Calculated properties

formula & space group & functional & bulk modulus K [GPa] \\
\hline
Bi$_{2}$ZnSr & #139 & r2SCAN+rVV10 & 39 \\
AlZn$_{3}$Nb$_{2}$ & #166 & r²SCAN & 156 \\
AuScS2 & P63/mmc & r2SCAN+rVV10 & 74 \\
SnHgTl$_{2}$Se$_{4}$ & #121 & r2SCAN+rVV10 & 31 \\